| crystal | case | functional | remark | result |
|---|---|---|---|---|
| the reaction C2H2* → CHC* + H* on Cu(111) | - | rev-vdW-DF2 | this method missed its lab check | Ea from the adsorbed reactant 1.68 eV; energy of the activated complex relative to the reactant in the gas phase 0.21 eV |
| the reaction CH3CH(CH3)CH3* → CH3CH(CH2)CH3* + H* on Al/Rh-terminated RhAl(110) | - | r²SCAN+rVV10//rev-vdW-DF2 | the same calculation in rev-vdW-DF2 missed its lab check | Ea from the adsorbed reactant 0.92 eV; energy of the activated complex relative to the reactant in the gas phase 0.34 eV |
| CH2NH2* → CH2* + NH2* on Ru(10-15) | - | r²SCAN+rVV10//rev-vdW-DF2 | the same calculation in rev-vdW-DF2 missed its lab check | Ea from the adsorbed reactant 1.12 eV |
| bond-breaking step that turns adsorbed CH2NH into adsorbed CH2N plus hydrogen adatom on Al/Ir-terminated IrAl(110) | - | optB88-vdW//rev-vdW-DF2 | the same calculation in rev-vdW-DF2 missed its lab check | Ea from the adsorbed reactant 1.18 eV; energy of the activated complex relative to the reactant in the gas phase -0.41 eV |
| the reaction IrO(CH2CHCH2)* → Ir(CH2CHCH2)* + O* on Ir(111) | - | RPBE//rev-vdW-DF2 | - | Ea from the adsorbed reactant 0.33 eV |
| the reaction MoO2Br2* → MoO2Br* + Br* on Mo(110) precovered with 7.1 NH per nm² | 1.12 nm² cell | RPBE//rev-vdW-DF2 | the layer rearranges into a higher form than its reference, and a lower one may exist; the layer has a lower arrangement that the search missed; the search may have missed a lower arrangement of the layer | Ea from the adsorbed reactant 0.92 eV |
| Pt(CH3)2* → Pt(CH3)* + CH3* reaction on silicon-terminated PtSi(011) (axes b < a < c) | - | optB88-vdW//rev-vdW-DF2 | the same calculation in rev-vdW-DF2 missed its lab check; a pose with a barely broken bond is lower; the barrier may be too low, as DFT didn't follow the whole path; an earlier saddle may be higher; the top lies below the separated reactants or products | Ea from the adsorbed reactant -0.03 eV |
| reaction Ti(N(CH3)2)N* → Ti(N(CH3)2)* + N* on N/Ti-terminated TiN(100) | - | optB88-vdW//rev-vdW-DF2 | the same calculation in rev-vdW-DF2 missed its lab check | Ea from the adsorbed reactant 3.30 eV |
| SiFCH3* dissociation to CH3* + SiF* on Si-terminated WSi2(112) (tetragonal phase) | - | rev-vdW-DF2 | this method missed its lab check | Ea from the adsorbed reactant 1.21 eV |
| reaction Mo(Cp)* → Mo* + (Cp)* on Si-terminated hexagonal MoSi2(10-11) | - | r²SCAN+rVV10//rev-vdW-DF2 | the same calculation in rev-vdW-DF2 missed its lab check; only an estimate, as no saddle converged | Ea from the adsorbed reactant 2.60 eV |
| the reaction N(CH3)2* → CH3NCH2* + H* on Si-terminated NbSi2(10-12) | - | rev-vdW-DF2 | this method missed its lab check | Ea from the adsorbed reactant 1.36 eV |
| B–O bond scission in BO* to give B* and O* on CsCl-structured RuSi(110) with mixed Ru/Si termination | - | optB88-vdW//rev-vdW-DF2 | the same calculation in rev-vdW-DF2 missed its lab check; the surface itself rearranges | Ea from the adsorbed reactant 2.30 eV |
| W(CH2)* → W* + CH2* on the W(110) surface | - | optB88-vdW//rev-vdW-DF2 | the same calculation in rev-vdW-DF2 missed its lab check | Ea from the adsorbed reactant 0.21 eV |
| CH3NH(ads) → CH3N(ads) + H(ads) on Si-terminated C54-phase TiSi2(111) | - | r²SCAN+rVV10//rev-vdW-DF2 | the same calculation in rev-vdW-DF2 missed its lab check | Ea from the adsorbed reactant 1.12 eV |
| reaction AlH3(N(CH3)3)* → AlH2(N(CH3)3)* + H* on Al-terminated θ-CuAl2(001) precovered with 8.2 Cl per nm² | in-plane cell area 1.46 nm² | RPBE//rev-vdW-DF2 | the surface itself rearranges; the saddle has no imaginary mode on a rigid slab; the layer rearranges into a higher form than its reference, and a lower one may exist | Ea from the adsorbed reactant 0.49 eV |
| reaction Al(C2H5)(Cp)* → Al(C2H5)* + (Cp)* on Al-terminated RuAl(100) | - | rev-vdW-DF2 | this method missed its lab check; the barrier may be too low, as DFT didn't follow the whole path | Ea from the adsorbed reactant 0.96 eV |
| the reaction Rh(Cp)* → Rh* + (Cp)* on Rh(211) | - | RPBE//rev-vdW-DF2 | - | Ea from the adsorbed reactant 0.58 eV |
| the reaction SiHOCH(CH2N(CH3)2)(CH3)* → dmap* + SiH* on Ni/Si-terminated NiSi(111) | dmap: 1-dimethylamino-2-propoxide | optB88-vdW//rev-vdW-DF2 | the same calculation in rev-vdW-DF2 missed its lab check; the surface itself rearranges; the saddle has no imaginary mode on a rigid slab; the barrier may be too low, as DFT didn't follow the whole path | Ea from the adsorbed reactant 0.01 eV |
| reaction Mo(NH3)(Cp)* → Mo(NH2)(Cp)* + H* on Mo/N-terminated β-Mo2N(001) | - | rev-vdW-DF2 | this method missed its lab check | Ea from the adsorbed reactant 0.19 eV |
| Si3H8* → SiH3SiH2* + SiH3* reaction on silicon-terminated IrSi(011) (axes b < a < c) | - | optB88-vdW//rev-vdW-DF2 | the same calculation in rev-vdW-DF2 missed its lab check; it probably has a faster way to split; only an estimate, as no saddle converged | Ea from the adsorbed reactant 0.29 eV; energy of the activated complex relative to the reactant in the gas phase -0.34 eV |
| reaction Ni(CH3N(CH3)CHCH(CH3)O)(dmap)* → Ni(dmap)* + CH3N(CH3)CHCH(CH3)O* on Si-terminated NiSi2(111) | dmap: 1-dimethylamino-2-propoxide | rev-vdW-DF2 | this method missed its lab check; an earlier saddle may be higher | Ea from the adsorbed reactant 0.09 eV |
| dissociation of adsorbed Al(CH3CH(CH2)CH3)I2 into adsorbed AlI2 and adsorbed CH3CH(CH2)CH3 on Al/Sc-terminated Al3Sc(111) | - | optB88-vdW//rev-vdW-DF2 | the same calculation in rev-vdW-DF2 missed its lab check | Ea from the adsorbed reactant 1.16 eV; energy of the activated complex relative to the reactant in the gas phase -1.33 eV |
| the reaction Al(CH3O)(CH3)2* → Al(CH3)2* + CH3O* on Al-terminated Al3Ta(110) | - | RPBE//rev-vdW-DF2 | - | Ea from the adsorbed reactant 0.73 eV; energy of the activated complex relative to the reactant in the gas phase -0.26 eV |
| bond-breaking step that turns adsorbed CH2CH into adsorbed CH2C plus hydrogen adatom on Al/Co-terminated CoAl(110) | - | RPBE//rev-vdW-DF2 | - | Ea from the adsorbed reactant 0.45 eV |
| the reaction CH2CN* → CH2* + CN* on Co/Si-terminated CoSi(100) | - | RPBE//rev-vdW-DF2 | - | Ea from the adsorbed reactant 0.95 eV |
| CH3CHOH* → CH2CHOH* + H* on Ni(111) | - | RPBE//rev-vdW-DF2 | - | Ea from the adsorbed reactant 0.72 eV |
| dissociation of adsorbed SiF2I into SiF2* and I* on Si-terminated Mo3Si(110) | - | RPBE//rev-vdW-DF2 | - | Ea from the adsorbed reactant 0.27 eV |
| reaction Al(C2H5)2(EtCp)* → Al(C2H5)(EtCp)* + C2H5* on Al/Ni-terminated NiAl(110) | - | optB88-vdW//rev-vdW-DF2 | the same calculation in rev-vdW-DF2 missed its lab check; a bond is so stretched that an adsorbate may be little more than its pieces; the path may not begin at the reactant's pose | Ea from the adsorbed reactant 0.06 eV |
| SiCl3F(ads) → SiCl2F(ads) + Cl(ads) on Si-terminated RhSi(011) (MnP type, axes b < a < c) | - | rev-vdW-DF2 | this method missed its lab check; further bonds break past the saddle | Ea from the adsorbed reactant 0.82 eV; energy of the activated complex relative to the reactant in the gas phase 0.40 eV |
| COOH* → CO2* + H* on Co(0001) | - | rev-vdW-DF2 | this method missed its lab check | Ea from the adsorbed reactant 0.99 eV |